## Ag2CuPS4 (I-4, tetragonal)
HSE06 results
volume: 20 Å³/atom

## Ho2MgTe4 (Fd-3m, cubic)
r2SCAN results
volume: 35 Å³/atom

## Bi3InO6 (Cmc2_1, orthorhombic)
HSE06 results
volume: 16 Å³/atom

## Hg2Ge2As3P (C2, monoclinic)
r2SCAN results
volume: 25 Å³/atom